DFT results

PBEsol on HSE06 geometries predicts that N on O's site next to interstitial F in monoclinic ZrO2 (P21/c) (charge -1, spin 1/2, on the O site with 3 Zr at a mean 2.09 Å, about C1 symmetry, nucleus: O with 3 Zr at 2.05 to 2.11 Å, 2.45 Å from the atom with the most spin) (remark: this charge is never the stable one) has an isotropic ¹⁷O HFCC of -26.3 MHz, an axial component of the ¹⁷O hyperfine tensor, (A∥ − A_iso)/2 of -14.4 MHz and a Voronoi spin population of the atom of 0.090 electrons. HSE06 on r2SCAN geometries predicts that an O atom (bonded to 1 In and 2 Ga; 3.52 Å from the defect) at interstitial H (charge -1; as H on metal; nearest metals Zn at 1.7 Å, In at 2.0 Å, Ga at 3.0 Å, In at 3.3 Å and Zn at 3.4 Å) in amorphous In-Ga-Zn-O (In:Ga:Zn = 3:2:1) (remark: such values missed their lab check; a learned potential made the glass; usually not the lowest form at this charge; includes a lasting rearrangement of the glass) has an electric quadrupole coupling constant C_Q of the O-17 nucleus of 4.91 MHz. LDA on r2SCAN+rVV10 geometries predicts that a free-standing (100) film of 6 cation layers cut from polar orthorhombic (Pca21) HfO2 (polar axis c, 1×2 cell, bare, doped with 1 Zr for Hf per 51 Å² cell, dopants in the outermost cation layer) (remark: not checked against measurements) has a solution energy (taking up monoclinic ZrO2 and giving off monoclinic HfO2) of -0.121 eV per Zr and a ΔE_vac(doped) − ΔE_vac(undoped) with ΔE_vac taken as dopant-side face minus far face of -0.05 eV. r2SCAN-D4//ωB97X-D3(BJ) gives gaseous HfO (name: hafnium monoxide) (remark: includes a large, rough spin-orbit shift) an electron affinity (adiabatic) of 0.99 eV.